First-principles data

Sn2CdBi2 [No. 139] was studied in PET-OMat-S (machine-learned potential), where its lowest optical-branch frequency at the BZ center (negative for an imaginary mode) equals -70.46 cm^-1.
ordered AlP0.4As0.4Sb0.2 [No. 5] was studied in LDA, where its calculated smallest direct gap equals 1.532 eV.
Ti2Zr2O [No. 123] was studied in SevenNet-0 (machine-learned potential), where its bulk modulus B equals 154 GPa.
Within EAM (force field), Co2Cu4Al [R3m] is found to have a V/N of 12 Å³ per atom.
Mg2Ag3PdAl4 [No. 1] (+1.6% [100] uniaxial strain) was studied in PET-MAD-S 1.6 (machine-learned potential), where its V/N equals 17 Å³ per atom.
UCr4C4 [No. 87] was studied in PBEsol, where its D(E) averaged from about 0.2 eV below to about 0.2 eV above E_F equals 0.981 states/eV per atom, its Voigt–Reuss–Hill shear modulus equals 133.6 GPa, its Young's modulus E in the Hill approximation equals 340.0 GPa, its elastic stiffness constant C11 equals 444.2 GPa, its elastic stiffness constant C12 equals 170.8 GPa and its elastic stiffness constant C13 equals 158.5 GPa.
Within GFN1-xTB (tight binding), molybdenum(III) sulfide (Mo2S3) [No. 11] ((001) biaxial strain, ε_∥ = +2.25%, ε_⊥ = 0) (remark: doubtful: it relaxed to a cell whose proportions differ from the given one's by over 8%) is found to have a D(E) averaged from about 0.2 eV below to about 0.2 eV above E_F of 0.279 states/eV per atom, a total energy per atom referenced to zero strain of 10.38 meV per atom and a direction-averaged in-plane stress σ_ip (positive for tension) of 3.718 GPa.
Within r2SCAN, Mg2NF [No. 227] is found to have a formation enthalpy of -2.0 eV atom⁻¹.